r2SCAN+U predicts that CuNbO3 (space group R3c) has a bulk modulus of 171 GPa.